Simulation summary

PbBi2O4 (space group R-3m) | HSE06 | free-standing single-layer band gap calculated with the HSE06 hybrid functional: 3.45 eV
tetragonal ordered Ta0.4Nb0.6Re (space group P4/mmm) | r²SCAN | mean atomic volume: 16.2 Å³ per atom
rhombohedral KYH4 (space group R-3m) | r²SCAN | mean atomic volume: 15.7 Å³ per atom
orthorhombic CsAgSiTe3 (space group Cmcm) | r2SCAN+rVV10 | mean atomic volume: 37.8 Å³ per atom
triclinic ordered Ba0.5Ca0.5H2 (space group P-1), (1 -1 1) slab | r²SCAN | surface energy σ: 0.45 J m⁻²
monoclinic magnesium tungsten oxide | derived from the study of a defect (r2SCAN, against HSE06's band edges), and from the study of self-trapping (r2SCAN, with the carrier's self-interaction removed) | ΔE for replacing h⁺ with H⁺: -1.87 eV
rhombohedral CdInAsTe (space group R3m) | HSE06 | computed direct band gap: 0.38 eV | computed band gap with SOC: 0.14 eV
trigonal Ba2Sr4Cd3Mo3O18 (space group P-3) | r2SCAN+rVV10 | heat of formation: -2.57 eV per atom
Ge3As2Te6 (space group P63mc), scheme: MBD-FI, parts: layers | the tool for HSE06 with many-body dispersion | E_exf (HSE06, no dispersion): 0.1 meV/Å²
monoclinic Ba3GaN3 (space group C2/m), (1 0 0) slab | r²SCAN | surface energy σ: 0.55 J m⁻²
tetragonal Ta5Cr2C5 (space group I4/mmm) | r²SCAN | shear modulus G: 191 GPa | tensile modulus: 445 GPa
Bi12AuTa3O28 (space group P1) | HSE06 | computed VBM–CBM gap: 1.97 eV